DFT results

## orthorhombic Ta<sub>3</sub>CN<sub>2</sub> [No. 44], +3.38% shear strain between [001] and [100]
PET-MAD-S 1.6 (machine-learned potential) results
total energy per atom referenced to zero strain: 7.661 meV per atom
shear stress component: 6.116 GPa

## hexagonal Cu<sub>2</sub>SeTe [No. 187]
PBE results
DOS near E<sub>F</sub> (about ±0.2 eV): 0.587 states/eV per atom
mean carrier speed at the Fermi energy: 6.380 10⁵ m/s

## trigonal Mo<sub>3</sub>WS<sub>5</sub>Se<sub>3</sub> [No. 156], +1.6% biaxial strain in the (0001) plane
MACE-MPA-0+D3(BJ) (machine-learned potential) results
total energy per atom referenced to zero strain: 8.194 meV per atom
mean in-plane normal stress in the tension-positive convention: 4.271 GPa

## NiAs-type MnSe [P63/mmc], +1% biaxial strain in the (0001) plane
PBE results
lowest q = 0 optical phonon frequency ν<sub>opt</sub> (minus sign if imaginary): 77.63 cm-1

## 4H-Au [P63/mmc]
PBEsol results
theoretical density: 19.24 g cm⁻³
unit cell dimension a: 2.868 Å
unit-cell edge length c: 9.546 Å
experiment: Au (Fm-3m): density = 19.3 g/cm³ (pure)

## tetragonal LaMn<sub>2</sub>Si<sub>2</sub> [No. 139]
PBEsol results
formation enthalpy: -0.57 eV per atom

## tetragonal Gd<sub>2</sub>MnFeSi<sub>2</sub> [No. 115]
SevenNet-l3i5 (machine-learned potential) results
arithmetic mean of the Voigt and Reuss shear moduli: 41.65 GPa
polycrystalline Young's modulus (Hill): 109.5 GPa
stiffness matrix element C11: 164.0 GPa
stiffness matrix element C12: 75.33 GPa
stiffness matrix element C13: 80.33 GPa
stiffness matrix element C33: 105.9 GPa

## orthorhombic CoNi<sub>3</sub>Si<sub>8</sub> [No. 65], -1.5% uniaxial strain along [001]
MACE-MPA-0 (machine-learned potential) results
total energy per atom referenced to zero strain: 1.587 meV per atom
σ (uniaxial, tension positive): -2.519 GPa